Computed values

AgHgSbSe3 [Cmc2_1]
functional: r2SCAN+rVV10
density: 6.96 g/cm^3
decomposition energy (negative if stable): 71 meV per atom
cohesion energy: 2.64 eV per atom

Cr2O6Te [P2_12_12]
functional: r2SCAN+U
density: 5.80 g/cm^3
decomposition energy (negative if stable): 49 meV per atom

Cu2S [C2/c]
functional: DFT-r2SCAN
density: 5.42 g/cm^3
decomposition energy (negative if stable): 62 meV per atom
cohesion energy: 3.74 eV per atom
experiment: Cu2S (chalcocite, P21/c): density 5.8 g/cm³; Cu2S (phase not stated): cohesive energy 3.55 eV per atom (heats of formation)

Mg5NiSi3Zn [P3m1], ISPIN = 1
functional: DFT-r2SCAN
density: 2.94 g/cm^3
cohesion energy: 2.94 eV per atom
DOS at EF: 0.164 per eV per atom

Cl2N2S3 [P2_1]
functional: r2SCAN+D4
density: 2.18 g/cm^3

Cs3LiPb4 [Pmmn]
functional: DFT-r2SCAN
density: 5.48 g/cm^3
cohesion energy: 2.25 eV per atom

Cl6ReV [P-31m]
functional: r2SCAN+U
density: 3.56 g/cm^3
decomposition energy (negative if stable): 22 meV per atom

Cl7HNSi [P1]
functional: r2SCAN+rVV10
density: 1.99 g/cm^3
decomposition energy (negative if stable): 204 meV per atom
cohesion energy: 2.83 eV per atom

BiRh3Sn2Zr3 [Imm2]
functional: DFT-r2SCAN
density: 8.85 g/cm^3
decomposition energy (negative if stable): 31 meV per atom
cohesion energy: 5.50 eV per atom
DOS at EF: 1.21 per eV per atom

Bi3Pt2Sn4 [R-3m]
functional: DFT-r2SCAN
density: 10.24 g/cm^3
decomposition energy (negative if stable): 76 meV per atom
cohesion energy: 3.69 eV per atom
DOS at EF: 0.46 per eV per atom

AgB2LiO4 [P1]
functional: r2SCAN+rVV10
density: 4.11 g/cm^3
cohesion energy: 5.70 eV per atom

K8Na2O5 [I4/m], no spin
functional: DFT-r2SCAN
density: 2.44 g/cm^3
cohesion energy: 2.72 eV per atom

NaI [F-43m]
functional: DFT-PBE
density: 2.71 g/cm^3
decomposition energy (negative if stable): 47 meV per atom
cohesion energy: 2.43 eV per atom
experiment: NaI (Fm-3m): density 3.7 g/cm³ (Tl-activated, about 0.1 mol%), cohesive energy 120.8 kcal/mol (298 K)

LiNiO2 [C2/m]
functional: r2SCAN+U
density: 4.94 g/cm^3
decomposition energy (negative if stable): 37 meV per atom
DOS at EF: 0.08 per eV per atom
experiment: LiNiO2 (R-3m): density 4.8 g/cm³

Cs2ThAs2 [Ibam]
functional: r2SCAN+rVV10
density: 4.75 g/cm^3
decomposition energy (negative if stable): 139 meV per atom
cohesion energy: 3.65 eV per atom

WMoCl6 [P-31c]
functional: r2SCAN+U+rVV10
density: 4.24 g/cm^3
decomposition energy (negative if stable): 0 meV per atom

B2Co3Sc [P6/mmm]
functional: DFT-r2SCAN
density: 6.68 g/cm^3
decomposition energy (negative if stable): 9 meV per atom
cohesion energy: 5.56 eV per atom
DOS at EF: 0.35 per eV per atom

Er4Rh7Sn6 [Im-3m]
functional: DFT-PBE
density: 10.44 g/cm^3
decomposition energy (negative if stable): -35 meV per atom
DOS at EF: 0.50 per eV per atom

B2KOs2 [I4/mmm]
functional: DFT-r2SCAN
density: 7.90 g/cm^3
decomposition energy (negative if stable): 210 meV per atom
cohesion energy: 5.89 eV per atom
DOS at EF: 0.47 per eV per atom

Lu2Mo3O12 [I4_1/a]
functional: DFT-r2SCAN
density: 6.29 g/cm^3
cohesion energy: 6.18 eV per atom

YMn4Ni2Ge2 [I4/mmm]
functional: r2SCAN+rVV10
density: 6.76 g/cm^3
decomposition energy (negative if stable): 41 meV per atom
cohesion energy: 4.44 eV per atom
DOS at EF: 0.24 per eV per atom

F5Ni2 [P-1]
functional: r2SCAN+U
density: 4.51 g/cm^3
decomposition energy (negative if stable): 69 meV per atom

KMgCl3 [Pm-3m]
functional: r2SCAN+rVV10
density: 2.34 g/cm^3
decomposition energy (negative if stable): 24 meV per atom
cohesion energy: 3.60 eV per atom
experiment: KMgCl3 (phase not stated): density 2.2 g/cm³

kesterite-type Cu2S4SnZn
functional: DFT-PBE
density: 4.46 g/cm^3
decomposition energy (negative if stable): 5 meV per atom
cohesion energy: 3.41 eV per atom
DOS at EF: 0.00 per eV per atom
experiment: density 4.6 g/cm³ (tetragonal)